revPBE predicts that YGaAlN₃ (space group Imm2) has a mh* (harmonic average over directions) of 0.387 m0.

PBEsol gives InGa3Se3S (space group P3m1) (+2% biaxial strain in the (0001) plane) (remark: doubtful: the gap is so narrow that the bands may be inverted) a mh* (harmonic average over directions) of 0.152 m0.

SCAN gives CdZn4S5 (space group R3m) a mh* (harmonic average over directions) of 0.581 m0.

PBEsol predicts that Na₂TeO₃ (space group Pma2) (-0.75% uniaxial deformation along [100]) has a mh* (harmonic average over directions) of 1.821 m0, an energy relative to the unstrained structure of 0.236 meV atom⁻¹ and a uniaxial stress (tension positive) of -0.670 GPa.

LDA gives an ultrathin sheet of ordered WSe₁.₅Te₀.₅ (isotropic in-plane strain of +3.2%) a mh* (harmonic average over directions) of 1.783 m0.

vdW-DF predicts that monoclinic YNbO₄ (+1.5% uniaxial deformation along [001]) (remark: doubtful: this method may have relaxed the cell to another structure than the given one) has a mh* (harmonic average over directions) of 2.034 m0, an energy relative to the unstrained structure of 0.010 meV atom⁻¹ and a uniaxial stress (tension positive) of -0.021 GPa.

r2SCAN predicts that Au₃PS₃ (space group R3c) has a mh* (harmonic average over directions) of 1.153 m0.

PBEsol gives LiCoOSe (space group R3m) (at 6 GPa) (remark: doubtful) a mh* (harmonic average over directions) of 3.021 m0.